Crystal	Symmetry	System	Theory	Remark	Result
monoclinic hafnia	-	Ba on the Hf site next to S on the O site (BaHf–SO), charge -1, spin 1/2, on the O site with 3 Hf at a mean 2.08 Å, about C1 symmetry, nucleus: O with 3 Hf at 2.10 to 2.15 Å, 2.54 Å from the atom with the most spin	r2SCAN on HSE06 geometries	this charge is never the stable one	quadrupole coupling eQVzz/h of ¹⁷O 1.51 MHz; net spin on the atom (in its Voronoi cell) 0.052 electrons
monoclinic zirconium dioxide	-	Nb on the Zr site next to an O vacancy (NbZr–VO), charge +2, spin 1/2, on the O site with 3 Zr at a mean 2.09 Å, about C1 symmetry, nucleus: O with 1 Nb at 2.00 Å and 3 Zr at 2.19 to 2.32 Å, 2.0 Å from the atom with the most spin	r2SCAN on HSE06 geometries	-	quadrupole coupling eQVzz/h of ¹⁷O 1.46 MHz; net spin on the atom (in its Voronoi cell) 0.029 electrons
corundum (aluminum oxide)	-	La on the Al site next to Si on the Al site (LaAl–SiAl), charge 0, spin 1/2, about C1 symmetry, nucleus: O with 1 Si at 1.69 Å and 3 Al at 1.89 to 2.10 Å, 1.69 Å from the atom with the most spin	HSE06	this charge is never the stable one; the sign means little, as η is near 1	quadrupole coupling eQVzz/h of ¹⁷O -3.03 MHz; field-gradient asymmetry η 0.95
quartz (silica)	P3221	As on the Si site next to Ga on the Si site (AsSi–GaSi), charge -1, spin 1/2, about C1 symmetry, nucleus: O with 1 Si at 1.62 Å and 1 As at 1.88 Å, 1.88 Å from the atom with the most spin	r2SCAN on HSE06 geometries	this charge is never the stable one; the sign means little, as η is near 1	quadrupole coupling eQVzz/h of ¹⁷O 5.04 MHz
HfZrO4	Pc	La on Zr's site next to Si on Hf's site, polar orthorhombic phase, Hf and Zr in alternate (001) planes, charge 0, spin 1/2, about C1 symmetry, nucleus: O with 1 Hf at 1.99 Å, 1 Zr at 2.05 Å and 1 O at 2.19 Å, with the most spin	r2SCAN on HSE06 geometries	a lower, rearranged state exists	quadrupole coupling eQVzz/h of ¹⁷O -9.25 MHz; net spin on the atom (in its Voronoi cell) 0.561 electrons